Calculated properties

CsEuTe₂ (P6₃/mmc), -2.4% uniaxial strain along [0001] by DFT (PBEsol) -> average strain perpendicular to the loading direction 1.050 %